{"compound": "a-HfO2/a-In3GaZn2O8 stack", "system": "O atom (bonded to 3 Hf at 2.08 to 2.17 Å; 0.8 Å into the amorphous HfO2 from the interface) in a stack", "method": "PBEsol ΔSCF on HSE06 geometries", "remark": "atoms' shifts narrowly missed their lab check; one small model of the interface", "ΔE_B(O 1s) referenced to the average line position inside the a-HfO2 layer [eV]": 0.08, "initial-state O 1s core-level shift with respect to the average line position inside the a-HfO2 [eV]": 0.16, "electronic relaxation contribution to the O 1s BE shift from the average over interior oxygen atoms of the amorphous HfO2 [eV]": -0.08}
{"compound": "bare, distorted (100) surface of cubic TaN", "system": "O atom (bonded to 2 Ta of the surface) of adsorbed atomic O, surface concentration Γ = 0.65 nm⁻²", "method": "PBEsol ΔSCF on r2SCAN+rVV10 geometries", "remark": "not checked against measurements; the thin slab distorts; the surface is metastable, as it has a lower form; a lower magnetic state wasn't used; the slab is probably too thin, so it may be 0.4 eV off; a bond of the surface opens", "XPS chemical shift of O 1s vs. O bonded to 2 H in H2O(g) (adsorbate-free surface work function added) [eV]": -5.86}
{"compound": "a-HfO2/a-InGaZn4O7 stack", "system": "O atom (bonded to 1 Zn at 1.99 Å and 3 In at 2.13 to 2.40 Å; 4.7 Å from the defect's centre; 4.4 Å into the amorphous InGaZn4O7 from the interface) at an O vacancy with added NH (charge 0; 1.2 Å into the amorphous InGaZn4O7 from the interface) in a stack", "method": "r2SCAN ΔSCF on HSE06 geometries", "remark": "atoms' shifts narrowly missed their lab check; one small model of the interface", "O 1s core-level shift relative to the same atom in the defect-free structure [eV]": 0.06}
{"compound": "a-HfO2/a-InGaZnO4 stack", "system": "O atom (bonded to 3 Hf at 1.97 to 2.26 Å; 5.7 Å into the amorphous HfO2 from the interface) in a stack", "method": "HSE06 ΔSCF", "remark": "atoms' shifts narrowly missed their lab check; one small model of the interface", "ΔE_B(O 1s) referenced to the average line position inside the a-HfO2 layer [eV]": -0.36}
{"compound": "a-Al2O3/a-In3GaZn2O8 stack", "system": "O atom (bonded to 1 Zn at 1.94 Å, 1 Ga at 1.99 Å and 1 In at 2.19 Å; 3.1 Å from the defect's centre; 2.7 Å into the amorphous In3GaZn2O8 from the interface) at an O vacancy with added N (charge -1; 0.1 Å into the amorphous In3GaZn2O8 from the interface) in a stack", "method": "HSE06 ΔSCF", "remark": "atoms' shifts narrowly missed their lab check; one small model of the interface", "O 1s core-level shift relative to the same atom in the defect-free structure [eV]": -0.32}
{"compound": "amorphous gallium zinc oxide with an atomic Ga:Zn ratio of 5:1", "system": "O atom (of a hydroxyl; neighbours Ga at 1.89 Å (which has 4 O), Ga at 1.92 Å (4 O); H at 0.972 Å; 0.97 Å from the defect) at interstitial H (charge +1; as a hydroxyl; nearest metals Ga at 2.4 Å, Ga at 2.5 Å, Ga at 2.9 Å, Ga at 3.1 Å and Zn at 3.3 Å)", "method": "LAK ΔSCF on r2SCAN geometries", "remark": "a learned potential made the glass; without the cell's charged background, about 0.2 eV higher per unit of positive charge", "O 1s XPS binding energy shift vs. the mean over O atoms in the defect-free film [eV]": 2.21}
{"compound": "Si4O5N2 on (001) silicon", "system": "O atom (bonded to 1 B at 1.37 Å and 1 Si at 1.66 Å with an angle of 144°; bonded to the added B; 5.4 Å into the amorphous Si4O5N2 from the interface) at a Si dangling bond (backed by two N and one O) with B in place of the Si (charge 0; 4.0 Å into the amorphous Si4O5N2 from the interface) in a stack", "method": "HSE06 ΔSCF", "remark": "atoms' shifts narrowly missed their lab check; one small model of the interface", "O 1s core-level shift with respect to the mean binding energy in the interior of a-Si4O5N2 without the defect [eV]": 0.35}
{"compound": "amorphous In-Ga oxide (In:Ga = 1:5)", "system": "O atom (neighbours Ga at 1.81 Å (which has 4 O), Ga at 1.82 Å (4 O), In at 2.13 Å (6 O)), defect-free, quenched sample 4", "method": "r2SCAN ΔSCF", "remark": "not checked against measurements; a learned potential made the glass", "O 1s XPS binding energy shift vs. the mean over O atoms in the defect-free film [eV]": -0.09}
{"compound": "α-quartz SiO2", "space_group": "P3221", "system": "Sn on Si's site next to interstitial K, charge +1, atom: O with 1 Si at 1.62 Å, 1 Sn at 1.94 Å and 1 K at 2.85 Å, 1.9 Å from the defect", "method": "r2SCAN ΔSCF", "remark": "such values missed their lab check", "O 1s binding energy shift with respect to the pristine bulk [eV]": 0.31, "O 1s BE shift due to initial-state effects, relative to the perfect lattice [eV]": 0.92, "final-state contribution to the O 1s core-level shift relative to the perfect crystal [eV]": -0.61}
{"compound": "amorphous indium gallium oxide with an atomic In:Ga ratio of 1:1", "system": "O atom (of a hydroxyl; neighbours Ga at 1.94 Å (which has 4 O), In at 2.28 Å (6 O), In at 2.40 Å (4 O); H at 1.004 Å; 1.0 Å from the defect) at interstitial H (charge -1; as a hydroxyl; nearest metals Ga at 2.3 Å, Ga at 2.6 Å, In at 2.6 Å, Ga at 2.6 Å and In at 2.7 Å)", "method": "LAK ΔSCF on r2SCAN geometries", "remark": "a learned potential made the glass; metals trap two of the electrons, and in HSE06 such forms are almost never as stable as charge +1; includes a lasting rearrangement of the glass; without the cell's charged background, about 0.2 eV higher per unit of positive charge", "O 1s XPS binding energy shift vs. the mean over O atoms in the defect-free film [eV]": 1.60}
{"compound": "amorphous indium gallium zinc oxide with an atomic ratio of In:Ga:Zn = 2:1:2", "system": "O atom (neighbours Zn at 1.88 Å (which has 4 O), Zn at 1.93 Å (3 O), In at 2.03 Å (5 O); 2.92 Å from the defect) at an O vacancy holding one H (charge -1; as H on metal; the missing O was bonded to 2 In and 2 Zn; nearest metals In at 2.0 Å, Zn at 2.0 Å, In at 2.1 Å, Zn at 2.3 Å and Ga at 3.4 Å)", "method": "HSE06 ΔSCF on r2SCAN geometries", "remark": "not checked against measurements; a learned potential made the glass; it may ionize in a larger cell; metals trap two of the electrons, and in HSE06 such forms are almost never as stable as charge +1; without the cell's charged background, about 0.2 eV higher per unit of positive charge", "O 1s XPS binding energy shift vs. the mean over O atoms in the defect-free film [eV]": -0.78}
{"compound": "amorphous indium gallium zinc oxide with an atomic ratio of In:Ga:Zn = 3:2:1", "system": "O atom (neighbours Ga at 1.81 Å (which has 4 O), Ga at 1.88 Å (5 O), In at 2.10 Å (6 O); 3.44 Å from the defect) at an O vacancy (charge 0; the missing O was bonded to 3 In and 1 Ga; nearest metals In at 1.9 Å, In at 2.1 Å, In at 2.4 Å, Ga at 2.4 Å and Ga at 3.7 Å)", "method": "HSE06 ΔSCF on r2SCAN geometries", "remark": "not checked against measurements; a learned potential made the glass; it may ionize in a larger cell", "O 1s XPS binding energy shift vs. the mean over O atoms in the defect-free film [eV]": -0.83}
{"compound": "orthorhombic Hf0.5Zr0.5O2(100) film on an amorphous SiO2 substrate", "system": "O atom (bonded to 2 Si at 1.65 to 1.86 Å, 1 La at 2.46 Å and 1 Hf at 2.58 Å; bonded to the added La; 0.5 Å into the amorphous SiO2 from the interface) at an O vacancy with 2 La in place of Hf and Zr beside it (charge -2; 0.8 Å into the orthorhombic Hf0.5Zr0.5O2 from the interface) in a stack", "method": "r2SCAN ΔSCF on HSE06 geometries", "remark": "atoms' shifts narrowly missed their lab check; one small model of the interface; the alloy is an ordered stand-in", "O 1s core-level shift relative to the same atom in the defect-free structure [eV]": -1.69}
{"compound": "hydroxylated monoclinic HfO2(-111), with 2.3 terminal OH, 2.3 bridging OH and 2.3 H2O per nm²", "system": "O atom (bonded to C, and to Hf of the surface) of intact adsorbed Mo(CO)6, coverage 0.76 per nm²", "method": "PBEsol ΔSCF on r2SCAN+rVV10 geometries", "remark": "not checked against measurements", "ΔE_B(O 1s) vs. O bonded to C in gas-phase molybdenum hexacarbonyl [eV]": -0.56}
{"compound": "beta-gallium oxide", "space_group": "C2/m", "system": "H–In complex (H_i–In_Ga), charge +1, on the Ga site with 6 O at 1.94 to 2.07 Å, atom: O with 1 H at 1.00 Å, 2 Ga at 1.93 to 2.12 Å and 1 In at 2.26 Å, 1.0 Å from the defect", "method": "r2SCAN ΔSCF", "remark": "such values missed their lab check", "O 1s XPS chemical shift vs. the equivalent site in the defect-free crystal [eV]": 2.39, "O 1s core-level shift with respect to the site-averaged pristine bulk value [eV]": 2.17, "initial-state term of ΔE_B(O 1s) (defective minus perfect crystal, same site) [eV]": 2.02, "ΔE_B(O 1s) due to final-state effects (vs. the same site in the pristine host) [eV]": 0.37}
{"compound": "hydroxylated α-Al2O3(0001), with 15.3 bridging OH per nm²", "system": "O atom (in CH3AlClO3; bonded to H and O; accepting an H bond from O, donating an H bond to Cl) of the adsorbed product of the step O-AlMeCl* + O3 → O-AlCl(CH2-OOOH)* (earlier: AlMe2Cl monomer binds at O-H and loses Me as CH4), coverage 0.73 per nm²", "method": "PBEsol ΔSCF on r2SCAN+rVV10 geometries", "remark": "not checked against measurements; the product may have lower forms; less sure, as electrons probably drifted into a level that the hole pulls down", "ΔBE(O 1s) vs. O bonded to O in O3(g) [eV]": -4.65}
{"compound": "AlN(10-10), with one NH2 on each top Al and one H on each top N", "system": "O atom (in C2H3O2, which has no bond to the surface; bonded to C; accepting 3 H bonds from N; one of 2 alike) of reacted acetic acid (split into C2H3O2 (with no bond to the surface) and H (on N)), coverage 1.08 per nm²", "method": "PBEsol ΔSCF on r2SCAN+rVV10 geometries", "remark": "not checked against measurements; other products may be lower", "chemical shift ΔE_b of the oxygen 1s binding energy relative to oxygen bonded to carbon in AcOH vapour [eV]": -3.28}
{"compound": "amorphous indium gallium zinc oxide with an atomic ratio of In:Ga:Zn = 2:1:1", "system": "O atom (of a hydroxyl; neighbours Ga at 2.12 Å (which has 5 O), In at 2.15 Å (5 O), In at 2.27 Å (6 O); H at 0.975 Å; 0.97 Å from the defect) at interstitial H (charge -1; as a hydroxyl; nearest metals In at 2.4 Å, Ga at 2.5 Å, In at 2.8 Å, In at 2.8 Å and In at 3.2 Å)", "method": "HSE06 ΔSCF on r2SCAN geometries", "remark": "a learned potential made the glass; it may ionize in a larger cell; metals trap two of the electrons, and in HSE06 such forms are almost never as stable as charge +1; includes a lasting rearrangement of the glass; without the cell's charged background, about 0.2 eV higher per unit of positive charge", "O 1s XPS binding energy shift vs. the mean over O atoms in the defect-free film [eV]": 1.49}
{"compound": "amorphous indium gallium zinc oxide with an atomic ratio of In:Ga:Zn = 3:1:2", "system": "O atom (neighbours Ga at 1.95 Å (which has 4 O), In at 2.15 Å (5 O), In at 2.17 Å (6 O), Zn at 2.28 Å (4 O); 2.02 Å from the defect) at an O vacancy holding one H (charge -1; as H on metal; the missing O was bonded to 1 In and 2 Zn; nearest metals Zn at 1.8 Å, Zn at 2.0 Å, In at 2.1 Å, In at 3.3 Å and Ga at 3.4 Å)", "method": "LAK ΔSCF on r2SCAN geometries", "remark": "not checked against measurements; a learned potential made the glass; it may ionize in a larger cell; metals trap two of the electrons, and in HSE06 such forms are almost never as stable as charge +1; without the cell's charged background, about 0.2 eV higher per unit of positive charge", "O 1s XPS binding energy shift vs. the mean over O atoms in the defect-free film [eV]": -0.48}
{"compound": "amorphous indium zinc oxide with an atomic In:Zn ratio of 1:3", "system": "O atom (neighbours Zn at 1.90 Å (which has 4 O), Zn at 1.95 Å (4 O), Zn at 1.97 Å (4 O), Zn at 2.05 Å (4 O)), defect-free, melt-quenched sample 7", "method": "r2SCAN ΔSCF", "remark": "not checked against measurements; a learned potential made the glass", "O 1s XPS binding energy shift vs. the mean over O atoms in the defect-free film [eV]": 0.04}
{"compound": "HfO2 on Ge(001)", "system": "O atom (bonded to 2 Hf at 1.95 to 2.01 Å with an angle of 166°; 3.6 Å from the defect's centre; 2.5 Å into the amorphous HfO2 from the interface) at a Ge dangling bond (backed by two Ge and one O) with added Cl (charge 0; 0.1 Å into the amorphous HfO2 from the interface) in a stack", "method": "r2SCAN ΔSCF on HSE06 geometries", "remark": "atoms' shifts narrowly missed their lab check; one small model of the interface", "O 1s core-level shift relative to the same atom in the defect-free structure [eV]": -0.41}
{"compound": "a-HfO2/a-SiO2 stack", "system": "O atom (bonded to 1 H at 0.97 Å and 2 Hf at 2.13 to 2.23 Å; bonded to the added H; 2.2 Å into the amorphous HfO2 from the interface) at interstitial H (charge +1; 1.3 Å into the amorphous HfO2 from the interface) in a stack", "method": "r2SCAN ΔSCF on HSE06 geometries", "remark": "atoms' shifts narrowly missed their lab check; one small model of the interface; includes a wider rearrangement of the stack", "O 1s core-level shift with respect to the mean binding energy in the interior of a-HfO2 without the defect [eV]": 2.25}
{"compound": "SiO2/GaN(1-100)", "system": "O atom (bonded to 1 Si at 1.60 Å and 1 Ga at 1.84 Å with an angle of 129°; 2.9 Å from the defect's centre; 1.0 Å into the amorphous SiO2 from the interface) at an N vacancy (charge -1; 0.6 Å into the GaN from the interface) in a stack", "method": "PBEsol ΔSCF on HSE06 geometries", "remark": "atoms' shifts narrowly missed their lab check; one small model of the interface", "O 1s core-level shift relative to the same atom in the defect-free structure [eV]": -0.68, "ΔE_B^initial(O 1s) vs. the same atom without the defect [eV]": -0.51, "final-state contribution to the O 1s core-level shift relative to the same atom without the defect [eV]": -0.17}
{"compound": "hydroxylated SnO2(110) surface of rutile carrying 4.7 terminal plus 4.7 bridging OH per nm²", "system": "O atom (in CH4GaO; bonded to H and Ga; accepting an H bond from O, donating an H bond to O) of the adsorbed product of the step O-GaMe2* + H2O → O-GaMe(OH)* + CH4 (earlier: GaMe3 binds at O-H and loses Me as CH4), surface concentration Γ = 0.78 nm⁻²", "method": "r2SCAN ΔSCF on r2SCAN+rVV10 geometries", "remark": "not checked against measurements; the product may have lower forms", "O 1s XPS peak shift in binding energy, referenced to O with 2 bonded H neighbours in H2O vapour [eV]": -3.27, "ΔBE_initial(O 1s) vs. O bonded to 2 H in H2O(g) [eV]": -0.13, "final-state contribution to the O 1s core-level shift relative to O bonded to 2 H in gas-phase H2O [eV]": -3.14}